Within PBE, Ga2PAs (R3m) (R3m order with 25% unlike pairs) is found to have a unit-cell edge length a of 3.992 Å, a lattice parameter c of 38.78 Å, a density ρ of 4.567 g/cm^3 and a mean nearest-neighbour (NN) spacing of 2.416 Å.

Within r2SCAN, Ru₅GeSi₄ (R-3m) is found to have a unit-cell edge length a of 4.150 Å, a lattice parameter c of 25.46 Å, a density ρ of 9.057 g/cm^3, a mean nearest-neighbour (NN) spacing of 2.509 Å, a shortest Ge–neighbor distance in the first coordination shell of 2.556 Å and a maximum distance from Ge to its first-shell neighbors of 2.588 Å.

Within PBE, LuScAl2O6 (P21/c) is found to have a unit-cell edge length a of 8.367 Å, a cell parameter along the b axis of 5.196 Å, a lattice parameter c of 5.223 Å, a density ρ of 5.418 g/cm^3, a mean nearest-neighbour (NN) spacing of 1.858 Å and a β (conventional cell) of 93.25 °.

In₂NAs (P3m1) ((0001) in-plane biaxial strain of +1.5%) was studied in PBE, where its unit-cell edge length a equals 3.996 Å, its lattice parameter c equals 19.60 Å, its density ρ equals 5.854 g/cm^3, its mean nearest-neighbour (NN) spacing equals 2.345 Å, its shortest In–neighbor distance in the first coordination shell equals 2.167 Å and its maximum distance from In to its first-shell neighbors equals 2.646 Å.

Within PBEsol, Sn₃Si₄C₅Ge₂ (Cm) ((001) in-plane biaxial strain of -2.4%) is found to have a unit-cell edge length a of 12.94 Å, a cell parameter along the b axis of 3.093 Å, a lattice parameter c of 10.20 Å, a density ρ of 5.485 g/cm^3, a mean nearest-neighbour (NN) spacing of 2.026 Å and a shortest C–neighbor distance in the first coordination shell of 1.833 Å.

Within PBEsol, CdIn₂SnSb₄ (Cm) ((001) in-plane biaxial strain of +0.75%) is found to have a unit-cell edge length a of 15.37 Å, a cell parameter along the b axis of 4.644 Å, a lattice parameter c of 7.924 Å, a density ρ of 5.659 g/cm^3, a mean nearest-neighbour (NN) spacing of 2.809 Å and a shortest Cd–neighbor distance in the first coordination shell of 2.777 Å.

Within PBEsol, TiWRu2 (P4/mmm) is found to have a unit-cell edge length a of 2.957 Å, a lattice parameter c of 6.547 Å, a density ρ of 12.58 g/cm^3, a mean nearest-neighbour (NN) spacing of 2.623 Å, a shortest W–neighbor distance in the first coordination shell of 2.725 Å and a maximum distance from W to its first-shell neighbors of 3.274 Å.

Ga₈Te₃Se₃S₂ (Pm) was studied in PBE+D3(BJ), where its unit-cell edge length a equals 6.643 Å, its cell parameter along the b axis equals 3.865 Å, its lattice parameter c equals 16.14 Å, its density ρ equals 4.976 g/cm^3, its mean nearest-neighbour (NN) spacing equals 2.469 Å and its β (conventional cell) equals 91.65 °.

Within PBEsol, CuIn3As2Se2 (P-4m2) (-1.5% uniaxial strain along [110]) is found to have a unit-cell edge length a of 4.207 Å, a lattice parameter c of 11.77 Å, a density ρ of 5.710 g/cm^3, a mean nearest-neighbour (NN) spacing of 2.539 Å, a shortest Se–neighbor distance in the first coordination shell of 2.415 Å and a maximum distance from Se to its first-shell neighbors of 2.636 Å.

SrFe₉Ge₄ (I4/mcm) was studied in PBE, where its unit-cell edge length a equals 8.131 Å and its lattice parameter c equals 11.93 Å.

Within r2SCAN+rVV10, TaW₂MoS₈ (Pmm2) is found to have a unit-cell edge length a of 3.217 Å, a cell parameter along the b axis of 12.30 Å, a lattice parameter c of 5.577 Å, a density ρ of 6.778 g/cm^3, a mean nearest-neighbour (NN) spacing of 2.417 Å and a shortest W–neighbor distance in the first coordination shell of 2.417 Å.

Y₂In₃GaN₆ (Pmm2) (pressure: 4 GPa) was studied in PBEsol, where its unit-cell edge length a equals 3.279 Å, its cell parameter along the b axis equals 4.678 Å, its lattice parameter c equals 9.769 Å, its density ρ equals 7.492 g/cm^3, its mean nearest-neighbour (NN) spacing equals 2.278 Å and its average distance from the Ga site to its 6 nearest neighbors equals 2.248 Å.

Ga₄N₃Sb (P3m1) (pressure: 2 GPa) was studied in r2SCAN+rVV10, where its unit-cell edge length a equals 3.149 Å, its lattice parameter c equals 13.80 Å, its density ρ equals 6.201 g/cm^3, its mean nearest-neighbour (NN) spacing equals 2.034 Å, its shortest Ga–neighbor distance in the first coordination shell equals 1.929 Å and its maximum distance from Ga to its first-shell neighbors equals 1.984 Å.

Within LDA, MoN (molybdenum mononitride) (P6₃/mmc) is found to have a unit-cell edge length a of 2.811 Å, a lattice parameter c of 11.20 Å, a density ρ of 9.534 g/cm^3 and a mean nearest-neighbour (NN) spacing of 2.129 Å. As measured, MoN (hexagonal) has a density of 9.18 g/cm³ (theoretical density).

Within PBE, Ru₂Co₂NiSi₁₀ (R3m) ([0001] axis strained uniaxially by +1.5%) is found to have a unit-cell edge length a of 3.790 Å, a lattice parameter c of 50.28 Å, a density ρ of 5.254 g/cm^3, a mean nearest-neighbour (NN) spacing of 2.359 Å, a shortest Ni–neighbor distance in the first coordination shell of 2.341 Å and a maximum distance from Ni to its first-shell neighbors of 2.394 Å.

Ga₂TeSe (Fmmm) ((001) in-plane biaxial strain of -0.5%) was studied in PBE, where its unit-cell edge length a equals 6.531 Å, its cell parameter along the b axis equals 11.27 Å, its lattice parameter c equals 11.47 Å, its density ρ equals 5.444 g/cm^3, its mean nearest-neighbour (NN) spacing equals 2.718 Å and its shortest Ga–neighbor distance in the first coordination shell equals 2.470 Å.